Ge(SiH3)(OH)2–SiH3 + H3O⁺(aq) (Ge–Si acid hydrolysis, SiGe cluster model), explicit solvation by 3 extra waters, 1 molar etchant, direct channel, not via an adduct | ωB97M-V/C-PCM//B3LYP-D4 (remark: this method missed its lab check; the change with temperature is unreliable; probably too high, as the hydronium must stay beside the bond; ωB97M-V's barriers for Ge and SiGe are far above those from measured etch rates) | log10 of the per-bond transition state theory rate in s⁻¹ at 80 °C in 1 M etchant: -19.5 | log10 of the per-bond transition state theory rate in s⁻¹ at 160 °C in 1 M etchant: -15.6
amorphous Si3N4 with 4.3 NH2 and 4.3 NH per 100 Å² of surface, reaction N-H* + MoO2(acac)2 → N-MoO2(acac)* + Hacac (MoO2(acac)2 = bis(acetylacetonato)dioxomolybdenum) at a full inhibitor layer of acetylacetone (enol) (bound by Hacac + NH2* → C5H7O2* + NH3; 3.4 per nm²), cell footprint 1.16 nm² | HSE06-D3(BJ)//r²SCAN+rVV10 (remark: not checked against measurements; crowded by its periodic images; from a constrained structure, not a true saddle; its edge-sharing tetrahedra may be unusually reactive; one patch of a glass that a learned potential made; the slab has a lower form) | activation energy from the adsorbed state: 4.99 eV
Al5Mo in R-3c, random distribution of Al on the Mo sublattice, 38% of Mo sites, equivalent to 6.2 per 100 total lattice sites | r²SCAN on PBEsol geometries | g(EF), electronic density of states per atom at the Fermi level: 0.35 states/(eV atom)
pristine ruthenium (0001) substrate, surface Ru atom (bonded to 9 Ru, and to C of the adsorbate; level with the adsorbate-free surface's top heavy atom) beside the adsorbed product of the step ZnEt2 → ZnEt* + Et*, adsorbed at an areal density of 0.99/nm² | RPBE ΔSCF on r²SCAN+rVV10 geometries (remark: its lab check passed, but had no case like this; the product may have lower forms) | Ru 3d5/2 BE (vs. EF, one-point calibration to experiment): 279.78 eV | XPS chemical shift of Ru 3d5/2 from the substrate component: -0.21 eV
clean (110) surface of molybdenum, reaction [C6H5N]H* + AlEt3 → [C6H5N]AlEt2* + C2H6 (AlEt3 = triethylaluminium) at a full inhibitor layer of aniline (bound by aniline → C6H6N* + ½ H2; 2.6 per nm²), 1.54 nm² slab cell, gas phase at 10 Pa | transition-state theory on rev-vdW-DF2//r²SCAN+rVV10 (remark: not checked against measurements; with estimated vibrations) | Arrhenius activation energy referenced to the adsorbed state at 250 °C: 1.11 eV | decadic logarithm of the rate coefficient in s⁻¹ for reaction out of the adsorbed state at 250 °C: 2.4 | log kb (base 10, backward reaction, s⁻¹) at 250 °C: -1.6 | Ea for desorption of the gaseous product (Arrhenius, 250 °C): 0.30 eV | base-10 logarithm of the product desorption rate constant in s⁻¹ at 250 °C: 12.4 | log10 γ (γ = reaction probability per collision) at 250 °C: -8.2
bare W(110), reaction SiH3(NSi2H6) → SiH3* + NSi2H6*, 1.13 nm² cell, gas at 10 Pa | transition-state theory on r²SCAN+rVV10 (remark: this method missed its lab check on sticking probabilities; with estimated vibrations) | log10 of the attempt frequency for reaction from the adsorbed state in s⁻¹ at 250 °C: 13.0 | decadic logarithm of the rate coefficient in s⁻¹ for reaction out of the adsorbed state at 250 °C: 7.5
substitutional As on the Sn site in freestanding 1T-SnS2 monolayer | r²SCAN+rVV10 (remark: the carrier is lower when delocalised; such values missed their lab check) | (2+/+) double donor level above the valence band: -1.04 eV | (2+/+) double donor level below the conduction band: 3.00 eV | ε(+2/+1) − E_vac: -8.16 eV
3C-SiC in F-43m, complex of a H interstitial and a vacancy on the C sublattice (H_i–V_C), most stable configuration of each charge state | hybrid DFT (HSE06) (remark: not checked against measurements) | CTL (+1/0) referenced to the valence band edge, cell volume changed hydrostatically by -1.5%: 2.081 eV | CTL (+1/0) referenced to the valence band edge, cell volume changed hydrostatically by +1.5%: 2.064 eV | defect level E(+1/0) − Ev in the most stable orientation, uniaxially stressed along [110] to -1% strain: 1.974 eV | defect level E(+1/0) − Ev in the most stable orientation, uniaxially stressed along [110] to +1% strain: 2.037 eV
gas-phase reaction Al(CH2CHCH2)(CH3)2 → Al(CH2CHCH)(CH3) + CH4 | RPBE//PBE0-D3(BJ) (remark: not checked against measurements) | ΔrH(298 K): 67.8 kJ mol⁻¹
S segregated at the Σ9 (221)[1-10] symmetric tilt grain boundary in fcc Ag, Γ = 1/0.76 atoms/nm² | DFT (r2SCAN) (remark: only its sign was checked against measurements) | effect of solute on work of separation, per solute atom, Rice-Wang (positive = cohesion-enhancing, negative = embrittling), ground-state solute site on either fracture surface: -0.95 eV | change in work of separation per unit area (solute at its most stable site on either fracture surface): -0.20 J m⁻²
amorphous SiO2 with a surface OH density of 4.1 nm⁻², etch step (*O)2Si(OH)2 + H2O(g) + NH3(g) → (*O)Si(OH)3 + *OH + NH3(g) (H2O breaking the Si-O back bond, with NH3 as the proton's relay; once the site has reacted with 1 H2O), at the Si atom initially coordinated to four O atoms at 1.61, 1.63, 1.63 and 1.63 Å, breaking the 1.63 Å bond, 1.45 nm² supercell | transition-state theory on rev-vdW-DF2//r²SCAN+rVV10 (remark: r2SCAN+rVV10 missed its lab check on barriers; a higher saddle may lie on the way; one patch of a glass that a learned potential made; one site of one small amorphous model; the products lie above the transition state; the surface is metastable, as it has a lower form) | log₁₀ of the surface reaction rate constant k (s⁻¹) from the adsorbed state at 25 °C: -5.4 | log₁₀ of the surface reaction rate constant k (s⁻¹) from the adsorbed state at 250 °C: 2.1 | log₁₀ of the surface reaction rate constant k (s⁻¹) from the adsorbed state at 600 °C: 6.1
reaction NH2OH + Si(OH)3(OAl(OH)2(H2O)) → Al(OH)2(ONH2)(H2O) + Si(OH)4 in aqueous solution, purely implicit solvation in pure water, undissociated molecules at 1 M | DLPNO-CCSD(T)/CBS//B3LYP-D4 plus ωB97M-V/SMD solvation (remark: checked against only a few measurements) | ΔG_rxn at 25 °C: -4.4 kJ mol⁻¹
cleavage of hydrogen from surface-bound CH3CH2CH2C, with CH3CH2CHC and H both staying adsorbed, on Mo3Si(110) terminated by silicon | harmonic transition-state theory on rev-vdW-DF2 (remark: this method missed its lab check on barriers) | log10 of the forward rate constant in s⁻¹ at 200 °C: 8.9 | log10 of the forward rate constant in s⁻¹ at 300 °C: 9.6 | log10 of the forward rate constant in s⁻¹ at 400 °C: 10.1 | common logarithm of the rate constant of the back reaction in s⁻¹ per site, at 300 °C and unit coverages: 10.8
2H-MoSe2 in P6_3/mmc, Mo-site C (C_Mo) | DD-RSH-CAM (remark: a charge may not be stable) | (+/0) donor level above the valence band: 0.22 eV | (+/0) donor level below the conduction band: 1.16 eV | (0/-) acceptor level above the valence band: 0.33 eV | (0/-) acceptor level below the conduction band: 1.06 eV | (-/2-) double acceptor level above the valence band: 1.14 eV | (-/2-) double acceptor level below the conduction band: 0.24 eV
a-InGaZnO4 at a low density of 4.75 g/cm³, In atom (with a share of the trapped electrons; neighbours O at 2.13, 2.15 and 2.16 Å; nearest metal Zn at 2.51 Å; 2.85 Å from the defect) at interstitial H (charge -1; as a hydroxyl; nearest metals Ga at 2.4 Å, In at 2.5 Å, Zn at 2.7 Å, In at 2.9 Å and In at 3.0 Å) | DFT (r2SCAN) (remark: a learned potential made the glass; metals trap two of the electrons, and in HSE06 such forms are almost never as stable as charge +1) | change in atomic-sphere s occupancy Δns (same atom, with the defect minus without): 0.17
6-layer WSe2 with AbA BcB AbA BcB AbA BcB stacking, stacking order: bottom → top, anions: uppercase | DFT-LDA (remark: not checked against measurements; the LDA lacks long-range dispersion) | binding energy per pair of adjacent layers: 12.43 meV/Å^2
the aqueous cleavage of the Si-N bond of Si(OH)2-NH in the ring Si(OH)2NH(SiH2NH)3 (a cluster model of silicon nitride) by HF, 3 further explicit waters, etchant at 1 mol/L, associative path | ωB97M-V/C-PCM//B3LYP-D4 (remark: this method missed its lab check; ωB97M-V's Si-N barriers are far below those from measured etch rates) | Gibbs energy of activation at 25 °C taken as the largest increase from the reactants or any preceding minimum: 52.2 kJ mol⁻¹ | log10 of the per-bond transition state theory rate in s⁻¹ at 25 °C in 1 M etchant: 3.6
dissociation of adsorbed Mo(NH2)Br3 into adsorbed Mo(NH)Br3 and H on Mo/N-terminated β-Mo2N(001) | optB88-vdW//rev-vdW-DF2 (remark: this method puts whole depositions too far uphill; the program warned about an electronic state) | ΔE_rxn (species adsorbed separately): 0.06 eV
one Ar atom on free-standing graphene with a single C vacancy | transition-state theory on rev-vdW-DF2 on r²SCAN+rVV10 geometries (remark: not checked against measurements; rough, by a factor of ten or more; no tunnelling) | log10 of the permeation rate per pore in s⁻¹ from the gas at 1 bar and 25 °C: -142.1 | log10 of the permeation rate per pore in s⁻¹ from the gas at 1 bar and 400 °C: -59.7
Sb + Cs system (two neutral atoms in free space), lowest-energy spin-unrestricted solution found | scalar-relativistic r²SCAN | ⟨S^2⟩ at 0.35 Å separation: 0.00 | ⟨S^2⟩ at 0.4 Å separation: 0.84 | ⟨S^2⟩ at 0.45 Å separation: 0.00 | ⟨S^2⟩ at 0.5 Å separation: 0.00 | ⟨S^2⟩ at 0.6 Å separation: 1.00 | ⟨S^2⟩ at 0.7 Å separation: 2.01
alpha-GaN, complex of a H interstitial and Ga-site Si (H_i–Si_Ga), charge 0, Cs symmetry, atom: the defect's H, with 1 Si and 2 Ga as neighbours | DFT (r2SCAN) | Einstein wavenumber ν̃_E in the stiffest direction with the remaining atoms held fixed: 1743 1/cm | Einstein wavenumber along the intermediate principal axis (all other atoms fixed): 1439 1/cm | lowest principal Einstein frequency of the atom with the rest of the lattice held fixed: 1317 1/cm
aqueous-phase Ge–O hydrolysis of Ge(OH)3-OSi(OH)3, a cluster mimicking the oxide on SiGe, with H3O⁺ as the acid, 1 M etchant, 3 more waters treated explicitly, associative channel | ωB97M-V/SMD//B3LYP-D4 (remark: this method missed its lab check; probably too high, as the hydronium must stay beside the bond) | gas-phase electronic contribution to the activation free energy at 25 °C: -56.8 kJ mol⁻¹ | contribution of implicit solvation to the free energy of activation at 25 °C: 36.2 kJ mol⁻¹ | ZPE contribution to ΔG‡ at 25 °C: 18.5 kJ mol⁻¹ | thermal enthalpy component of the free energy barrier at 25 °C: -7.8 kJ mol⁻¹ | -TΔS term in the Gibbs free energy barrier at 25 °C: 73.4 kJ mol⁻¹
monoclinic ZrO2 in P21/c, Mg on Zr's site next to interstitial H, charge -1, atom: Mg with 7 O at 2.07 to 2.54 Å and 1 H at 2.11 Å, part of the defect | HSE06 ΔSCF on r²SCAN geometries (remark: such values missed their lab check, which had only other elements; the frozen core may make Mg's shifts 10 to 20% too large) | ΔEB(Mg 2p) relative to Mg_Zr (q = -2): 0.31 eV
gaseous CoCp(CO)(NH3) | ωB97M-V//PBE0-D3(BJ) (remark: a ground state's spin is unsure) | multiplicity (2S + 1) of the ground state: 3
GaN, layered hexagonal, buckling suppressed by constraint, Gd dopant on 8.33% of cation sites, epitaxial constraint: wurtzite-phase (0001), biaxial strain +1%, single quasirandom configuration, Ga44Gd4N48 | DFT-LDA (remark: not checked against measurements) | lattice parameter a: 3.241 Å | lattice parameter c: 4.956 Å
polar orthorhombic HfO2 in Pca2_1, Hf-site La (La_Hf) | DD-RSH-CAM (remark: less sure for a partly filled d or f shell; the carriers may be the host's own; a charge may not be stable; this method missed its lab check) | (+/0) donor level above the valence band: 1.14 eV | (+/0) donor level below the conduction band: 5.97 eV
rocksalt-structured MgO, (111) film at 0% biaxial strain, space group Fm-3m, pseudocubic axes a ≤ b ≤ c | r²SCAN+rVV10 (remark: this method missed its lab check; r2SCAN+rVV10 missed a lab check of how strain shifts anatase's soft mode) | ω_soft (E ∥ a): 412 1/cm | soft TO mode frequency for E ∥ b: 412 1/cm | ω_soft (E ∥ c): 412 1/cm | soft-mode share of the a-axis lattice permittivity: 0.67 | relative weight of the soft mode in the phonon part of the permittivity (E ∥ b): 0.67 | relative contribution of the soft mode to the lattice dielectric constant along c: 0.67
reaction 2 Ru(dmbd)(CO)3(g) + 3 SiCl4(g) + 4 H2(g) → Ru2Si3(s) + 4 CH3CCH(g) + 6 CO(g) + 12 HCl(g), dmbd: 2,3-dimethylbutadiene | optB88-vdW//rev-vdW-DF2 (remark: this method missed its lab check, putting depositions too far uphill) | electronic reaction energy ΔEr: 19.79 eV | free energy of reaction, ΔGr, at 200 °C and a partial pressure of 1 bar for each gas: 9.11 eV | free energy of reaction, ΔGr, at 300 °C and a partial pressure of 1 bar for each gas: 7.11 eV | free energy of reaction, ΔGr, at 400 °C and a partial pressure of 1 bar for each gas: 5.12 eV
clean (111) surface of copper, reaction phenol → OPh* + H* (by O-H scission), cell footprint 0.88 nm² | optB88-vdW//r²SCAN+rVV10 (remark: r2SCAN+rVV10 missed its lab check on barriers) | activation energy from the adsorbed state: 1.02 eV | ETS − E(separated reactants): 0.27 eV
Au adatom on free-standing single-layer hexagonal BN with a four-atom vacancy (one N plus its three nearest neighbours) whose 6 rim atoms are singly H-terminated | RPBE on r²SCAN+rVV10 geometries (remark: the same calculation in r2SCAN+rVV10 missed its lab check) | maximum binding energy over all sites, relative to the free atom (positive = bound): -0.11 eV | relative energy of the permeation transition state (reference: isolated atom): 1.40 eV | energy at the global minimum site vs. adatom on the pristine sheet: -0.08 eV | transition-state energy for passing through the sheet, relative to an adatom on the pristine sheet: 1.21 eV
Pca2_1 Hf0.5Zr0.5O2 (111) slab in vacuum (3 cation layers), polar axis c, Hf and Zr in alternate planes, in-plane lattice relaxed, with areas as cut, bare | r²SCAN+rVV10 (remark: not checked against measurements) | interlayer separation Δz between cation planes 1 and 2 (plane 1 at the positive polar surface): 3.028 Å | interlayer separation Δz between cation planes 2 and 3 (plane 1 at the positive polar surface): 3.028 Å
breakdown of CH2CHCH2 already adsorbed on Co/Si-terminated CoSi(100) into CH2CH* and CH2* | harmonic transition-state theory on rev-vdW-DF2 (remark: this method missed its lab check on barriers; the barrier may be too low, as DFT didn't follow the whole path) | log10 of the forward rate constant in s⁻¹ at 200 °C: 1.6 | log10 of the forward rate constant in s⁻¹ at 300 °C: 3.6 | log10 of the forward rate constant in s⁻¹ at 400 °C: 5.0 | common logarithm of the rate constant of the back reaction in s⁻¹ per site, at 300 °C and unit coverages: 6.6